Q: What does r²SCAN+rVV10 give for RbK2BiBr6 in R3?
A: The average Rb Bader charge is 0.85 e, the average K Bader charge is 0.85 e, the average Bi Bader charge is 1.55 e and the average Br Bader charge is -0.68 e.

Q: What does r2SCAN meta-GGA give for La2InSn9 in P4/mmm?
A: The DOS at EF is 0.44 per eV per atom.

Q: What does r²SCAN+rVV10 give for LaNpTe6 in Amm2?
A: The atomic volume is 31.5 Å^3/atom.

Task: estimate the r2SCAN meta-GGA result for UScTc2 in P4/mmm.
Answer: net magnetic moment μ 0.06 μ_B/atom